Computed values

Sr2AlBiO6 (I4/m), (100) surface, 8.3 Å film
functional: DFT-HSE06
computed bandgap: 1.62 eV

Ni5Ge (No. 65), (010) facet, 15.5-Å-thick slab
functional: HISS
remark: doubtful: the cells may be in different spin or electronic states, so their differences needn't come from the stated change
work function: 4.45 eV

Mn3Sn2 (R-3m)
functional: DFT-r2SCAN
remark: not the ground state
net spin moment: 2.14 μB/atom

MgNi4P2 (No. 166), (11-20) facet, 7.5-Å-thick slab
functional: SOGGA
D(E) averaged from about 0.2 eV below to about 0.2 eV above EF: 0.726 states/eV per atom

TiPdZnAl (F-43m), (110) surface, 6.5 Å film
functional: r²SCAN+SOC
D(E) averaged from about 0.2 eV below to about 0.2 eV above EF: 0.644 states/eV per atom

rock salt MgO, Pt_Mg, substituted fraction x = 1/27
functional: DFT-r2SCAN
net magnetic moment of the simulation cell (spin only): 2 Bohr magnetons
highest spin magnetic moment among all atomic sites: 1.282 Bohr magnetons

Mg4AgIn5, (110)-oriented film, about 9 Å thick, with tin in place of the outermost indium
functional: DFT (LDA)
computed bandgap: 0.00 eV

V3Ni (No. 223), Bi_Ni, substituted fraction x = 1/8
functional: DFT-r2SCAN
D(E) averaged from about 0.4 eV below to about 0.4 eV above EF: 1.242 states/eV per atom

Nb2AlSb3 (No. 115), Si_Sb (8-fold site), substituted fraction x = 1/24
functional: DFT-PBEsol
D(E) averaged from about 0.4 eV below to about 0.4 eV above EF: 0.299 states/eV per atom

V4InC2As (No. 187)
functional: DFT-HSE06
remark: doubtful: it includes the strain energy of another functional's geometry
enthalpy of formation: -0.57 eV/atom

TiMo3Se8 (Pmm2), neutral Ti-on-Mo antisite (site 3 of 3), 48-atom cell
functional: rVV10
D(E) averaged from about 0.4 eV below to about 0.4 eV above EF: 0.521 states/eV per atom

CoPtNi2 (No. 139), (100) facet, 5.4-Å-thick slab
functional: PBEsol+DMFT
largest persistent d-electron local moment in the paramagnet: 1.850 Bohr magnetons
instantaneous d-shell moment (maximum over sites): 1.959 Bohr magnetons

α-Mg2C3, (100) facet, 7.9-Å-thick slab
functional: DFT (LDA)
E_vac − E_VBM: 4.50 eV

SrCuSF (P4/nmm), P substituting for S, 1 in 8
functional: WC
remark: doubtful
net magnetic moment of the simulation cell (spin only): 0.234 Bohr magnetons
highest spin magnetic moment among all atomic sites: 0.054 Bohr magnetons

GaBNP, v_N^0 in a sheet, 32-atom host supercell
functional: DFT-PBEsol
remark: doubtful: the result may have an error that comes from the set-up or the analysis
avg. 1NN radial relaxation around the defect (+ outward, − inward): -0.308 Å

LaZnSi (No. 119), v_Zn^0, 30-atom host supercell
functional: SOGGA
D(E) averaged from about 0.4 eV below to about 0.4 eV above EF: 0.591 states/eV per atom